First-principles data

Task: estimate the optB86b-vdW result for Au2 Zr1 (I4/mmm).
Answer: mean density of states in a window of roughly ±0.2 eV centred on EF 0.580 states/eV per atom and average Fermi velocity 2.442 10⁵ m/s

Q: What does MS0 give for AlB2-type TiB2(10-11) surface (12.1 Å slab)?
A: The mean density of states in a window of roughly ±0.2 eV centred on EF is 0.221 states/eV per atom.

Q: What does DFT (PBEsol) give for Cu5 Pd4(110) surface (I4/mmm) (17.0 Å slab)?
A: The mean density of states in a window of roughly ±0.2 eV centred on EF is 0.597 states/eV per atom.

Q: What does DFT-LDA give for the (10-11) surface of Sc4HfAl2 (R-3m) (8.2 Å film)?
A: The mean density of states in a window of roughly ±0.2 eV centred on EF is 1.675 states/eV per atom.

Q: What does DFT (PBEsol) give for Sb2 Sc3 Te1(100) surface (C2/m) (14.5 Å slab)?
A: The mean density of states in a window of roughly ±0.2 eV centred on EF is 0.429 states/eV per atom.

Q: What does r2SCAN+SOC give for Ru1 Ti1 V2(110) surface (F-43m) (8.5 Å slab)?
A: The mean density of states in a window of roughly ±0.2 eV centred on EF is 1.178 states/eV per atom.

Q: What does r2SCAN meta-GGA give for the (110) surface of Fe2NiGa (F-43m) (8.0 Å film)?
A: The mean density of states in a window of roughly ±0.2 eV centred on EF is 0.621 states/eV per atom, the degree of spin polarisation around EF is -46.89 % and the highest spin magnetic moment among all atomic sites is 3.072 μB.

Task: estimate the DFT (PBEsol) result for the (100) surface of LaRuCoB2 (I-4m2) (7.5 Å film).
Answer: mean density of states in a window of roughly ±0.2 eV centred on EF 0.555 states/eV per atom

Task: estimate the PBEsol+SOC result for Fe2 P2 Sr1 (I4/mmm).
Answer: mean density of states in a window of roughly ±0.2 eV centred on EF 0.469 states/eV per atom

Task: estimate the HSE06 hybrid DFT result for a (110)-oriented slab of Al1 Au1 Sc1 Zn1 (thickness ~9 Å, Hg replacing the outermost Zn atoms).
Answer: mean density of states in a window of roughly ±0.2 eV centred on EF 0.298 states/eV per atom

Q: What does r2SCAN meta-GGA give for Co1 Hf1 Si2(001) surface (Cmcm) (7.8 Å slab)?
A: The mean density of states in a window of roughly ±0.2 eV centred on EF is 0.474 states/eV per atom.

Q: What does DFT (PBEsol) give for C3 Hf1 Zr2 (I4/mmm)?
A: The mean density of states in a window of roughly ±0.2 eV centred on EF is 0.141 states/eV per atom.

Q: What does DFT (PBEsol) give for the (11-20) surface of Co3Zn (P-6m2) (5.0 Å film)?
A: The mean density of states in a window of roughly ±0.2 eV centred on EF is 1.081 states/eV per atom and the highest spin magnetic moment among all atomic sites is 1.879 μB.

Task: estimate the HLE17 result for Ag5 Bi1 Mg4(110) surface (P4/mmm) (4.8 Å slab) (remark: doubtful).
Answer: mean density of states in a window of roughly ±0.2 eV centred on EF 0.415 states/eV per atom

Task: estimate the HSE06 hybrid DFT result for Ag1 Au2 Mg4 Rh1(11-20) surface (R-3m) (9.1 Å slab) (remark: doubtful).
Answer: mean density of states in a window of roughly ±0.2 eV centred on EF 0.398 states/eV per atom

Task: estimate the DFT-LDA result for Mo1 W1(111) surface (Fd-3m) (14.5 Å slab).
Answer: mean density of states in a window of roughly ±0.2 eV centred on EF 0.535 states/eV per atom

Task: estimate the SCAN+rVV10 result for a 2D sheet of Hf2 Se7 Te1 Ti2 (Pm) (layer number N = 1).
Answer: mean density of states in a window of roughly ±0.2 eV centred on EF 0.204 states/eV per atom

Task: estimate the SOGGA result for C1 Ti1 Zr1(001) surface (C2/m) (10.8 Å slab).
Answer: mean density of states in a window of roughly ±0.2 eV centred on EF 0.914 states/eV per atom

Task: estimate the v2-sregTM result for Ag3Al4 (R-3m).
Answer: mean density of states in a window of roughly ±0.2 eV centred on EF 0.341 states/eV per atom

Q: What does HSE06 hybrid DFT give for Au1 Ni1 Ti2(110) surface (P4mm) (8.9 Å slab)?
A: The mean density of states in a window of roughly ±0.2 eV centred on EF is 0.518 states/eV per atom.

Task: estimate the r2SCAN+SOC result for Ba3 Cu2 Si4(001) surface (C2/m) (8.7 Å slab).
Answer: mean density of states in a window of roughly ±0.2 eV centred on EF 0.700 states/eV per atom

Task: estimate the HSE06 hybrid DFT result for Al1 B6 Hf2(10-10) surface (P6/mmm) (18.5 Å slab).
Answer: mean density of states in a window of roughly ±0.2 eV centred on EF 0.204 states/eV per atom

Task: estimate the r2SCAN meta-GGA result for a (10-11)-oriented slab of Co2 Ni2 Pt1 (~9 Å thick, indexed on the ordered crystal's axes, outermost Co replaced by Pd).
Answer: mean density of states in a window of roughly ±0.2 eV centred on EF 0.999 states/eV per atom, degree of spin polarisation around EF -62.36 % and highest spin magnetic moment among all atomic sites 2.073 μB

Task: estimate the HSE06 hybrid DFT result for the (010) surface of Ba3Zn4Ge2 (C2/m) (6.6 Å film).
Answer: mean density of states in a window of roughly ±0.2 eV centred on EF 0.419 states/eV per atom